| Formula | Space group | Case | Method | Remark | Result |
|---|---|---|---|---|---|
| Ga4InP3Sb2 | R3m, no. 160 | - | PBEsol | without LO-TO splitting | highest phonon wavenumber at q = 0 (without LO–TO splitting) 353 cm^-1 |
| RuNbZrN3 | P6_322, no. 182 | - | r2SCAN | - | ΔHf -0.78 eV/atom |
| ordered MoGe0.25Sn0.75 | P-43m, no. 215 | - | SCAN | - | total magnetic moment per atom 1.02 μB per atom |
| Ta2VC | P63/mmc | on the lattice of Ta2AlC | SevenNet-0 (machine-learned potential) | - | min. optical phonon freq. at Γ (imag. as negative) 26.91 cm^-1 |
| HgMg6O7 | Immm, no. 71 | - | PET-OMAD-S (machine-learned potential) | - | bulk modulus B0 148 GPa |
| SnAg2BeTe3Se | P1, no. 1 | - | r²SCAN+D3(BJ) | - | alloy formation enthalpy from the I-4 parent compounds BeAg2SnSe4 and BeAg2SnTe4 7.112 meV atom⁻¹ |
| SrCaPb2TeS3 | Pm | - | r2SCAN | - | calculated Eg 1.97 eV |
| Tl2La2SSe3 | P3m1, no. 156 | - | PBEsol | - | bulk modulus B0 41 GPa |
| Ga2TaBiO8 | Cmmm | - | SevenNet-l3i5 (machine-learned potential) | - | ΔHf -1.78 eV/atom |
| Cd4S2SeTe | I-4, no. 82 | - | DD-RSH-CAM | - | calculated Eg 1.98 eV |
| YLiK2I6 | R3, no. 146 | - | r2SCAN | without LO-TO splitting | highest phonon wavenumber at q = 0 (without LO–TO splitting) 179 cm^-1 |
| CsRbO | F-43m, no. 216 | - | HSE06 | - | V/N 28.6 Å3/atom |
| ordered AlW0.5Mo0.5 | Fm-3m, no. 225 | - | PET-MAD-S 1.6 (machine-learned potential) | without LO-TO splitting | highest phonon wavenumber at q = 0 (without LO–TO splitting) 322 cm^-1 |
| ZnCdMg2Se2S2 | C2, no. 5 | - | TASK | - | electron effective mass m* 0.26 m_0 |
| SnCd3 | Pm-3m, no. 221 | - | HSE06 | - | min. optical phonon freq. at Γ (imag. as negative) 42.54 cm^-1 |
| AuPtCa2N | P4/mmm, no. 123 | - | LDA | - | ΔHf -0.89 eV/atom |
| Y4NS3 | I4/mmm | - | r2SCAN | - | resistivity ρ at 300 K 36.3 μΩ-cm |
| LiIn2AsTe2 | I-4m2 | - | PET-OMAD-S (machine-learned potential) | - | min. optical phonon freq. at Γ (imag. as negative) 45.15 cm^-1 |
| Pb4S3Se | Pmmn | - | TASK | - | hole effective mass (harmonic mean over directions) 0.417 m_0 |
| Ga2In4P3As3 | P3m1, no. 156 | - | vdW-DF3-opt2 | - | V/N 25.6 Å3/atom |
| ordered Ga0.5Al0.5N | P4/nmm, no. 129 | pressurized to 10 GPa | SCAN0 | - | calculated Eg 4.83 eV |
| ZrAl2O5 | Cmcm, no. 63 | +1% biaxial strain parallel to (001) | PBEsol | - | calculated Eg 4.73 eV |
| RhScTe | F-43m, no. 216 | - | HSE06 | - | calculated Eg 1.07 eV |
| Mo2Ta5 | R-3m, no. 166 | - | r2SCAN | - | resistivity ρ at 300 K 16.3 μΩ-cm |
| ordered Mg0.4Cd0.6Te | I-4m2, no. 119 | +2.4% strain applied along the [100] axis | r2SCAN | without LO-TO splitting | highest phonon wavenumber at q = 0 (without LO–TO splitting) 271 cm^-1 |
| Ge5Si3 | Cm | +2% biaxial strain in the (010) plane | HSE06 | - | calculated direct band gap 1.157 eV; E_strain 10.16 meV atom⁻¹; mean biaxial stress (tension positive) 3.632 GPa |
| Y2CoZnC | P4/mmm | - | PBEsol+DMFT | - | maximum dynamically screened moment of a d shell in the paramagnetic state 0.169 Bohr magnetons; maximum equal-time d-shell moment 1.482 Bohr magnetons; quasiparticle mass enhancement 1.143 |
| Zr2ScGe6 | P6/mmm, no. 191 | - | HSE06 | doubtful: it includes the strain energy of another functional's geometry | ΔHf -0.15 eV/atom |
| Mg2CdHg4S7 | R3m | +1.5% biaxial strain in the (0001) plane | r2SCAN | - | V/N 25.4 Å3/atom |
| PtBaSbGe2 | Fmm2, no. 42 | - | r2SCAN | - | N(E) within ~0.4 eV of EF 0.262 states/eV per atom; maximum zone-centre phonon frequency ω_max of the modelled cell 223.8 cm^-1 |
| Sn3BaO4 | P-62c, no. 190 | - | PBEsol | - | min. optical phonon freq. at Γ (imag. as negative) 56.53 cm^-1; mean clamped-ion dielectric constant 6.406; directionally averaged long-wavelength refractive index 2.531 |
| RuTi5 | Cmmm, no. 65 | +1% strain applied along the [100] axis | r2SCAN | - | V/N 16.3 Å3/atom |